Computed values

| Formula | Symmetry | System | Functional | Result |
|---|---|---|---|---|
| NaBa₄B₃N₆ | No. 229 | - | DFT-r2SCAN | bulk modulus K 68 GPa |
| scandium rhodium oxide Sc₃RhO₆ | No. 148 | Ca-for-Sc substitution (Ca_Sc) | the study of a defect (r2SCAN, against HSE06's band edges, with one trapped carrier's self-interaction removed) | defect formation energy at mid-gap under the most favorable growth conditions 0.42 eV; defect formation energy at mid-gap on the lowest-energy site under the most favorable growth conditions 0.42 eV |
| intermetallic Mn₄Fe₃Al | No. 71 | (114) surface plane, slab: large | RPBE | energy of carbon adsorption with the revised Perdew–Burke–Ernzerhof (RPBE) functional 1.47 eV; energy of oxygen adsorption with the revised Perdew–Burke–Ernzerhof (RPBE) functional -1.21 eV; carbon adsorption energy minus oxygen adsorption energy calculated with the RPBE functional 2.67 eV |
| C15 Laves phase TaV₂ | - | (210) surface plane | DFT-r2SCAN | surface energy 2.99 J/m2 |
| Hf3ZnC2 | P63/mmc | - | r2SCAN+rVV10 | volume per atom 14.9 A^3/atom |
| ThAs (thorium monoarsenide) | No. 225 | (100) surface plane | DFT-r2SCAN | surface energy 0.85 J/m2 |
| ordered GeTe₀.₅Se₀.₅ | No. 166 | - | DFT-r2SCAN | net spin moment 0.00 μB/atom |
| TiIrGe | Pnma | - | a learned potential, quasi-harmonic to first order, on a structure that the potential relaxed and DFT didn't | average linear thermal expansion coefficient at room temperature (machine-learning potential) 7.8 ×10⁻⁶ K⁻¹; average linear CTE (300–1000 K, MLIP) 8.2 ×10⁻⁶ K⁻¹; thermodynamic Grüneisen parameter at room temperature computed with a machine-learned interatomic potential 1.83; αV KT (300 K, ML potential) 4.66 MPa/K; axial thermal expansivity along a at room temperature using a machine-learned force field 4.9 ×10⁻⁶ K⁻¹; αb (300 K, MLIP) 6.4 ×10⁻⁶ K⁻¹ |
| red zinc diphosphide | - | - | DFT-r2SCAN | net spin moment 0.00 μB/atom |
| V-phase Ti₄Ni₄Si₇ | - | (321) surface plane, spin-restricted | DFT-r2SCAN | surface energy 2.13 J/m2 |
| CaMg₄Hg₃Si₈P₁₆ | No. 82 | - | r2SCANh | net spin moment 0.00 μB/atom |
| Ruddlesden–Popper Sr₃Ti₂O₇ | No. 139 | - | derived from a search for surface states (r2SCAN) | surface-to-bulk band gap ratio (semilocal DFT) 98 % |